Simulation summary

Within r²SCAN, BaMnCuP2 (P4/nmm) is found to have a net magnetization of 0.00 Bohr magnetons per atom.
BaCr2F7 (Imma) was studied in GGA-PBE, where its net magnetization equals 0.70 Bohr magnetons per atom.
Within r2SCAN+rVV10, Ca3Gd2Pb3 (P63/mcm) is found to have a net magnetization of 0.00 Bohr magnetons per atom.
Within HSEsol, Mg2SiSe4 (I-4) is found to have a net magnetization of 0.00 Bohr magnetons per atom.
Within r²SCAN, LiLaC4 (C2) is found to have a net magnetization of 0.00 Bohr magnetons per atom.
Within r²SCAN, NaCoFeO3 (Cc) is found to have a net magnetization of 0.00 Bohr magnetons per atom.
ScVAs2Te2 (Imm2) was studied in r²SCAN, where its net magnetization equals 0.00 Bohr magnetons per atom.
Within r²SCAN, HfNiBC (Cmcm) (remark: the magnetic order is undecided) is found to have a net magnetization of 0.09 Bohr magnetons per atom.
SrHgSn (P63mc) was studied in r²SCAN, where its net magnetization equals 0.00 Bohr magnetons per atom.
ordered PSe0.75S0.25 (Cmc21) was studied in r2SCAN+D4, where its net magnetization equals 0.00 Bohr magnetons per atom.
orthorhombic NaTaO3 (Pnma) was studied in GGA-PBE, where its net magnetization equals 0.00 Bohr magnetons per atom.
Within r2SCAN+rVV10, Cs2FeNiH6 (Fm-3m) is found to have a net magnetization of 0.00 Bohr magnetons per atom.
quadruple perovskite CaCu3Ti4O12 was studied in r2SCAN+U, where its net magnetization equals 0.00 Bohr magnetons per atom.
Within r2SCAN+U, SrLaMnFeO6 (R3) is found to have a net magnetization of 0.80 Bohr magnetons per atom.
AgCo2F6 (C2/m) was studied in r2SCAN+U, where its net magnetization equals 0.00 Bohr magnetons per atom.
MgPb5 (Cmcm) was studied in r²SCAN, where its net magnetization equals 0.00 Bohr magnetons per atom.
Within GGA-PBE, Y3Cu2 (P4/mbm) is found to have a net magnetization of 0.00 Bohr magnetons per atom.
Within r2SCAN+rVV10, ZrBe2C2 (P-3m1) is found to have a net magnetization of 0.00 Bohr magnetons per atom.
Ta2Ru5AlB2 (P4/mbm) was studied in GGA-PBE, where its net magnetization equals 0.00 Bohr magnetons per atom.
Within r²SCAN, pyrite-type NiAs2 (Pa-3) is found to have a net magnetization of 0.00 Bohr magnetons per atom.
Within GGA-PBE, Mo2C (Pnnm) is found to have a net magnetization of 0.00 Bohr magnetons per atom.
SrTa2O6 (P4/mmm) was studied in GGA-PBE, where its net magnetization equals 0.00 Bohr magnetons per atom.
FeF2 (C2/m) was studied in r2SCAN+U (remark: the magnetic order is undecided), where its net magnetization equals 0.00 Bohr magnetons per atom. When FeF2 (amorphous) is measured, the saturation moment per atom is 1.3 μB (film, approximate; saturated at high field, below 21 K, magnetization).
Li2MnO2 (P-3m1) was studied in GGA-PBE, where its net magnetization equals 0.00 Bohr magnetons per atom.
CoRh2Ir2 (I4/mmm) was studied in r²SCAN (remark: the magnetic order is undecided), where its net magnetization equals 0.42 Bohr magnetons per atom.
Within GGA-PBE, Zr2V3Sb (P63/mmc) is found to have a net magnetization of 0.00 Bohr magnetons per atom.
Within r2SCAN+U, NaFe2(PO4)2 (Pmma) is found to have a net magnetization of 0.00 Bohr magnetons per atom.
Within r²SCAN, Sc3NiSi6 (Amm2) is found to have a net magnetization of 0.00 Bohr magnetons per atom.
Within GGA-PBE, ZrPt4 (P4/m) is found to have a net magnetization of 0.00 Bohr magnetons per atom.
PdCuAuZn (P4/nmm) was studied in r²SCAN, where its net magnetization equals 0.00 Bohr magnetons per atom.
WO3 (C2) was studied in r2SCAN+rVV10, where its net magnetization equals 0.00 Bohr magnetons per atom.
Within r2SCAN+U, Fe2IrO6 (Pnn2) is found to have a net magnetization of 0.00 Bohr magnetons per atom.